1. Ge1 Si3 Ti3 Zr1 [Pm]: PET-OMAD-S (machine-learned potential) isotropic shear modulus μ (Hill approximation) 82.73 GPa, E_VRH 206.8 GPa, Poisson's ratio (Hill) 0.250, polycrystalline longitudinal elastic wave velocity v_l 6.885 km/s, polycrystalline transverse sound velocity 3.975 km/s, θ_D from the mean sound velocity 526.6 K
2. ScTaGa2 [Pmmm]: MACE-MPA-0 (machine-learned potential) isotropic shear modulus μ (Hill approximation) 60.04 GPa, E_VRH 154.7 GPa, Poisson's ratio (Hill) 0.289, polycrystalline longitudinal elastic wave velocity v_l 4.793 km/s, polycrystalline transverse sound velocity 2.613 km/s, θ_D from the mean sound velocity 335.8 K
3. Ag1 Se2 Tl1 [R3m]: PET-OMat-S (machine-learned potential) isotropic shear modulus μ (Hill approximation) 10.33 GPa, E_VRH 28.45 GPa, total-energy difference E − E_P3m1 -2.84 meV per atom, Poisson's ratio (Hill) 0.378, polycrystalline longitudinal elastic wave velocity v_l 2.857 km/s, polycrystalline transverse sound velocity 1.267 km/s
4. BAs [P63mc], on the lattice of BP: DFT-LDA isotropic shear modulus μ (Hill approximation) 163.5 GPa, E_VRH 408.2 GPa, elastic modulus C11 518.4 GPa, elastic modulus C12 165.7 GPa, elastic modulus C13 115.9 GPa [experiment: unstrained BAs (cubic, F-43m): Young's modulus = 388 GPa (single crystal); unstrained BAs (zincblende, F-43m): shear modulus = 128 GPa (single crystal, averaged)]